{"compound": "Ga4PAsSb2", "space_group": "P1", "system": "P1 order with 58% unlike pairs", "method": "LDA", "calculated band gap [eV]": 0.0}
{"compound": "Al3B4N7", "space_group": "Cm", "system": "at 8 GPa", "method": "HSE06@PBE", "calculated band gap [eV]": 3.4}
{"compound": "Hf2SnSiO8", "space_group": "I-4m2", "method": "SevenNet-l3i5 (machine-learned potential)", "isotropic shear modulus μ (Hill approximation) [GPa]": 67.75, "Young's modulus (Voigt–Reuss–Hill average) [GPa]": 182.2, "elastic stiffness coefficient c11 [GPa]": 330.8, "elastic stiffness coefficient c12 [GPa]": 89.48, "elastic stiffness coefficient c13 [GPa]": 130.2, "elastic stiffness coefficient c33 [GPa]": 421.7}
{"compound": "ordered Mo₀.₂₅W₀.₇₅S₀.₅Se₁.₅", "system": "atomically thin sheet", "method": "r2SCAN+rVV10", "conduction-band effective mass [mₑ]": 0.40}
{"compound": "tetragonal TiSiO₄", "space_group": "P4̄2₁m, no. 113", "system": "same cell size and shape as GeSiO₄", "method": "r2SCAN+D3(BJ)-ATM", "calculated minimum direct band gap [eV]": 2.147}
{"compound": "trigonal Ti₂VSnSe₈", "space_group": "P3̄m1, no. 164", "system": "ε_biax = -3.6% in the (0001) plane", "method": "r²SCAN", "calculated band gap [eV]": 0.0}
{"compound": "IrNi3Si4", "space_group": "Pm", "system": "-1% biaxial strain in the (100) plane", "method": "MACE-MPA-0 (machine-learned potential)", "volume per atom [Å3/atom]": 13}
{"compound": "trigonal ordered Ge₀.₂₅Si₀.₇₅O₂", "space_group": "P3, no. 143", "method": "r²SCAN", "lattice constant a [angstrom]": 5.064, "lattice parameter c [angstrom]": 8.727, "theoretical density [g/cc]": 2.441, "average nearest-neighbor distance ⟨d_NN⟩ [angstrom]": 1.618}
{"compound": "trigonal PbSi₃C₂Ge₂", "space_group": "P3m1, no. 156", "system": "under 12 GPa pressure", "method": "GGA-PBE", "lattice constant a [angstrom]": 3.097, "lattice parameter c [angstrom]": 14.44, "theoretical density [g/cc]": 6.378, "average nearest-neighbor distance ⟨d_NN⟩ [angstrom]": 2.119, "mean distance between the Pb site and its first-shell neighbors [angstrom]": 2.390}
{"compound": "monoclinic TiTa₄NbC₆", "space_group": "Cm, no. 8", "system": "-4.5% uniaxial strain parallel to [010]", "method": "GGA-PBE", "lattice constant a [angstrom]": 10.61, "cell length b [angstrom]": 3.010, "lattice parameter c [angstrom]": 8.947, "theoretical density [g/cc]": 12.01, "average nearest-neighbor distance ⟨d_NN⟩ [angstrom]": 2.189, "shortest center-to-vertex distance in the C coordination polyhedron [angstrom]": 2.176}
{"compound": "monoclinic NaP₂BiSe₆", "space_group": "P2₁, no. 4", "system": "ε_biax = +1% in the (001) plane", "method": "GLLB-SC", "calculated minimum direct band gap [eV]": 3.080}
{"compound": "monoclinic ordered Al₀.₅Ga₀.₅P₀.₅Sb₀.₅", "space_group": "Pm, no. 6", "method": "MACE-MPA-0 (machine-learned potential)", "bulk modulus B [GPa]": 66}